Simulation summary

Calculations on KTaO3 [Pm-3m] (+1.5% biaxial strain in the (001) plane) with rev-vdW-DF2 yield an energy relative to the unstrained cell of 8.439 meV/atom and a mean in-plane stress, positive in tension of 6.764 GPa.
Calculations on hcp magnesium metal ((0001) in-plane biaxial strain of +3%, no out-of-plane cell relaxation) with r²SCAN (remark: doubtful) yield an energy relative to the unstrained cell of 11.91 meV/atom.
With EAM (force field), we obtain for platinum (Pt) (under uniaxial strain of -0.8% in the [110] direction) an energy relative to the unstrained cell of 0.330 meV/atom and a uniaxial stress, positive in tension of -0.893 GPa.
Calculations on Nowotny–Juza lithium zinc nitride (+1.5% (111) biaxial strain) with DFT-LDA yield an energy relative to the unstrained cell of 3.653 meV/atom and a mean in-plane stress, positive in tension of 4.168 GPa.
Calculations on CsCl-type MgAg (+0.8% (110) biaxial strain) with r²SCAN (remark: doubtful) yield an energy relative to the unstrained cell of 0.957 meV/atom.
With PET-MAD-S 1.6 (machine-learned potential), we obtain for Heusler LiPd2Ge [Fm-3m] (-1% uniaxial strain along [001]) an energy relative to the unstrained cell of -0.027 meV/atom and a uniaxial stress, positive in tension of 0.085 GPa.
Calculations on Al1 B1 P2 [#115] (-0.75% (110) biaxial strain) with PET-OMat-S (machine-learned potential) yield an energy relative to the unstrained cell of 1.188 meV/atom and a mean in-plane stress, positive in tension of -1.592 GPa.
With PET-OMAD-S (machine-learned potential), we obtain for 3R-cuprous aluminate (+0.5% (0001) biaxial strain) an energy relative to the unstrained cell of 0.511 meV/atom and a mean in-plane stress, positive in tension of 1.654 GPa.
Calculations on Se1 Te1 Zn2 [#115] ((001) in-plane biaxial strain of -3.6%, no out-of-plane cell relaxation) with MACE-MPA-0 (machine-learned potential) yield an energy relative to the unstrained cell of 25.48 meV/atom and a mean in-plane stress, positive in tension of -4.586 GPa.
With rigid-ion Morse (force field), we obtain for rutile germania (-3.6% (001) biaxial strain) an energy relative to the unstrained cell of 42.95 meV/atom and a mean in-plane stress, positive in tension of -21.62 GPa.
With GFN1-xTB (tight binding), we obtain for zinc blende boron phosphide [#216] (ε = -1.5% along [110], all other strain components zero) an energy relative to the unstrained cell of 3.077 meV/atom and a uniaxial stress, positive in tension of -5.601 GPa.
With r²SCAN, we obtain for CsCl-type LuAu (+3% (001) biaxial strain) (remark: doubtful) an energy relative to the unstrained cell of 16.45 meV/atom.
Calculations on 2H-tin(IV) sulfide [#164] (-1.6% (0001) biaxial strain) with PBE+D3 yield an energy relative to the unstrained cell of 5.354 meV/atom and a mean in-plane stress, positive in tension of -2.304 GPa.
With CHGNet 0.3.0+D3(BJ) (machine-learned potential), we obtain for lithium iodide (LiI) [#225] (-1.5% (001) biaxial strain) an energy relative to the unstrained cell of 1.977 meV/atom and a mean in-plane stress, positive in tension of -0.786 GPa.
With DFT-LDA, we obtain for cadmium metaarsenate (CdAs2O6) [#162] (ε = +2.25% along [0001], all other strain components zero) an energy relative to the unstrained cell of 2.998 meV/atom and a uniaxial stress, positive in tension of 3.853 GPa.
Calculations on anatase titania (+1.5% (110) biaxial strain) with GGA-PBEsol yield an energy relative to the unstrained cell of 3.148 meV/atom and a mean in-plane stress, positive in tension of 3.136 GPa.
With PBE+D4, we obtain for body-centered tetragonal indium (+1% (110) biaxial strain) (remark: doubtful) an energy relative to the unstrained cell of 1.139 meV/atom.
Calculations on B2 N1 P1 [#115] (-0.5% (001) biaxial strain) with PET-MAD-S 1.6+D3(BJ) (machine-learned potential) yield an energy relative to the unstrained cell of 0.634 meV/atom and a mean in-plane stress, positive in tension of -2.391 GPa.
With PET-MAD-S 1.6 (machine-learned potential), we obtain for cubic lanthanum dihydride (-1.5% (001) biaxial strain) an energy relative to the unstrained cell of 2.036 meV/atom and a mean in-plane stress, positive in tension of -1.390 GPa.
Calculations on copper(I) oxide (Cu2O) [#224] (+0.5% (001) biaxial strain) with GGA-PBEsol yield an energy relative to the unstrained cell of 0.083 meV/atom and a mean in-plane stress, positive in tension of 0.216 GPa.
Calculations on sodium telluride (Na2Te) [#225] (under uniaxial strain of -1.6% in the [110] direction) with GGA-PBE yield an energy relative to the unstrained cell of 0.836 meV/atom and a uniaxial stress, positive in tension of -0.494 GPa.
Calculations on magnesium silicide (Mg2Si) [#225] (under uniaxial strain of +3% in the [111] direction) with PET-OMAD-S (machine-learned potential) yield an energy relative to the unstrained cell of 5.488 meV/atom and a uniaxial stress, positive in tension of 2.720 GPa.
Calculations on NiSi3P4 [I-42m] (-4.5% biaxial strain in the (001) plane) with DFT-LDA yield an energy relative to the unstrained cell of 42.98 meV/atom and a mean in-plane stress, positive in tension of -9.352 GPa.
With PET-OMAD-S+D3(BJ) (machine-learned potential), we obtain for zinc(II) oxide (ZnO) (ε = +2% along [0001], all other strain components zero) an energy relative to the unstrained cell of 3.131 meV/atom and a uniaxial stress, positive in tension of 4.283 GPa.